First-principles data

Task: estimate the PET-MAD-S 1.6+D3(BJ) (machine-learned potential) result for C12H12S4 (P21/c, #14) (0.5 GPa) (remark: without LO-TO splitting).
Answer: highest zone-center phonon frequency 3107 cm⁻¹

Task: estimate the PET-OMAD-S (machine-learned potential) result for VWSi2C4 (P3m1, #156) (remark: without LO-TO splitting).
Answer: highest zone-center phonon frequency 795 cm⁻¹

Q: What does SevenNet-0 (machine-learned potential) give for Nb4W2AgCu (R-3m, #166) (remark: without LO-TO splitting)?
A: The highest zone-center phonon frequency is 200 cm⁻¹.

Q: What does PET-OMat-S (machine-learned potential) give for BaNiPb3 (I4mm) (remark: without LO-TO splitting)?
A: The highest zone-center phonon frequency is 162 cm⁻¹.